Computed values

compound, space group, functional, remark, mixing energy relative to Sn3GeSi2N8 and Zr3GeSi2N8 in the Pm structure [meV per atom]
Zr2SnGeSi2N8, Pm, DFT (PBE), doubtful: the cell and its end members may not have kept one structure, -7.603